{"formula": "near-interface oxygen interstitial in SiO2/4H-SiC(11-20)", "case": "site in a-SiO2 at 0.6 Å from interface no. 1, coordinated by 2 Si in the +2 state and by 2 Si in the -2 state", "xc": "HISS", "remark": "one site in one model; a metastable level in HSE06; the defect moves or rebonds away from this site; the same calculation in HSE06 missed its lab check", "trap energy ET − EV for the +2/+1 transition, with EV of 4H-SiC [eV]": 1.38, "trap energy ET − EV for the +1/0 transition, with EV of 4H-SiC [eV]": 1.19}